First-principles data

the splitting of an adsorbed O2 molecule into 2 O adatoms on Ir(100) was studied in harmonic transition-state theory on RPBE//rev-vdW-DF2 (remark: it probably has a faster way to split), where its log10 of the forward rate constant in s⁻¹ at 200 °C equals 12.3, its log10 of the forward rate constant in s⁻¹ at 300 °C equals 12.5, its log10 of the forward rate constant in s⁻¹ at 400 °C equals 12.6, its log10 of the reverse rate coefficient in s⁻¹ per surface site at 300 °C, for unit coverages of the reacting species equals -5.6 and its base-10 logarithm of the reactive sticking coefficient at 300 °C equals 0.0. Within RPBE, the F atom at the [1-100]-axis symmetric tilt grain boundary on the (11-24) plane of hcp Ru (1 solute atom per 0.65 nm²) (remark: the same calculation in r2SCAN missed its lab check) is found to have an E_seg at the most favorable segregation site, relative to a substitutional site in bulk Ru (negative if bound) of -1.76 eV. Within HSE06 hybrid DFT, the Cd_Ga–F_i pair in wurtzite GaN (minimum-energy configuration at every charge state) (remark: the pair may not be bound; not checked against measurements) is found to have a (-1/-2) charge transition level above the VBM at -1.5% hydrostatic volume change of 1.254 eV, a (-1/-2) charge transition level above the VBM at +1.5% hydrostatic volume change of 1.229 eV, a (-1/-2) charge transition level above the VBM at -2% biaxial strain in the (001) plane of 1.245 eV, a (-1/-2) charge transition level above the VBM at +2% biaxial strain in the (001) plane of 1.122 eV, a defect level E(-1/-2) − E_v in the most stable orientation, uniaxially stressed along [100] to -1% strain of 1.210 eV and a defect level E(-1/-2) − E_v in the most stable orientation, uniaxially stressed along [100] to +1% strain of 1.210 eV. SiH2Cl2(ads) → SiH2Cl(ads) + Cl(ads) on NbSi2(10-12) (Si termination, Si precoverage 13.7 nm⁻²) (supercell area of 1.53 nm²) was studied in optB88-vdW//rev-vdW-DF2 (remark: the same calculation in rev-vdW-DF2 missed its lab check on clean surfaces' barriers; the layer has a lower arrangement that the search missed), where its activation energy from the adsorbed reactant equals 0.66 eV and its transition-state energy referenced to the vapour-phase reactant equals 0.12 eV. Within r²SCAN-D4/SMD//B3LYP-D4 with 12 explicit outer waters, the aqueous equilibrium [Mo(H2O)6]³⁺ + C4H4O6²⁻ ⇌ [Mo(C4H4O6)(H2O)3]⁺ + 3 H2O (ligand, in any protonation state: L-tartrate) (remark: the same calculation in ωB97M-V/SMD missed its lab check; the method's mean absolute error on like measurements is 2.9 log units) is found to have a log10 K_assoc at T = 25 °C of 9.9. Within HSE06 hybrid DFT, Bi on Ge's site next to C on Ge's site in diamond-cubic Ge in Fd-3m (in its lowest form at each charge) is found to have an acceptor level (0/-1) above E_v of 0.61 eV, a d(E_T − E_V)/dp, 0/-1 level of 15 meV/GPa and a pressure coefficient of the (0/-1) transition level relative to the conduction band, as depth below the CBM of 35 meV/GPa. Within HSE06 hybrid DFT, the point defect Ti_Zn in zinc-blende ZnS in F-43m, cubic (total spin moment of 0 μB in the +2 charge state and 1 μB in the +1 charge state) (remark: such energies were too low in their lab check) is found to have an E_em for electron capture at q = +2 (vertical, if radiative) of 2.24 eV, a vertical excitation energy from the defect level to the CBM, initial charge state +1 of 3.23 eV, a vertical emission energy for radiative capture of a hole by the defect in charge state +1 of 0.15 eV and a vertical optical ionization energy, hole to the valence band, initial charge state +2 of 1.13 eV. Within r²SCAN+rVV10, one F atom on free-standing graphene with a divacancy whose 4 rim atoms are replaced by N (at the transition state for passing through) is found to have a separation from the middle plane of the host sheet of 0.26 Å, a net Bader charge of fluorine of -0.29 e, a magnetic moment in the PAW sphere of F of 0.02 μB, a closest F···N contact distance between guest and sheet of 1.35 Å, a maximum atomic displacement in the sheet of 0.59 Å and an energy penalty for distortion of the host sheet of 0.94 eV. the reaction SiCl4* → SiCl3* + Cl* on Si-terminated MnP-type RhSi(011) (axes b < a < c) precovered with 12.6 Si per nm² (supercell area of 1.58 nm²) was studied in rev-vdW-DF2 (remark: this method missed its lab check on clean surfaces' barriers; the search may have missed a lower arrangement of the layer; the saddle is mainly another motion than the bond's breaking; it binds differently on the clean surface), where its transition-state destabilisation relative to the clean surface, both energies referenced to the gas (positive = less stable) equals -0.42 eV. Within optB88-vdW//rev-vdW-DF2, the elementary step WOCl4* → WCl4* + O* on the Si termination of tetragonal WSi2(112) at 18.5 nm⁻² W precoverage (supercell area of 1.24 nm²) (remark: the same calculation in rev-vdW-DF2 missed its lab check on clean surfaces' barriers; the barrier may be far too high, as the path may not begin at the reactant's lowest pose; the saddle has no imaginary mode on a rigid slab; the layer is metastable; the clean surface was searched harder than the layer; the clean surface's value is doubtful; further bonds break past the saddle) is found to have a transition-state destabilisation relative to the clean surface, both energies referenced to the gas (positive = less stable) of -5.29 eV. Within r²SCAN+rVV10, a Cl atom (in Cl3Zr; bonded to Zr) of the adsorbed product of the step ZrCl4 → ZrCl3* + Cl* on bare m-HfO2(-111) surface (surface coverage 0.76 nm⁻²) (remark: the product may have lower forms) is found to have an internuclear distance of the chlorine-zirconium bond of 2.36 Å and a Δz above the uppermost heavy atom of the adsorbate-free surface of 3.3 Å. The ligand transfer F* + TiBr4 → Br* + TiFBr3, which hands Br to a top La atom (originally bonded to 9 F) on LaF3 (0001) surface (1.33 nm² supercell) was studied in RPBE//r²SCAN+rVV10 (remark: r2SCAN+rVV10 missed its lab check on barriers; a higher saddle may lie on the way; other bonds change too; the saddle may be that of another motion), where its reaction barrier with respect to the adsorbed reactant equals 0.34 eV, its transition state energy with respect to the separated reactants equals 0.65 eV, its backward barrier from the adsorbed product state equals 0.53 eV and its maximum energy climb along the path through desorption, from any state to a later one equals 0.65 eV.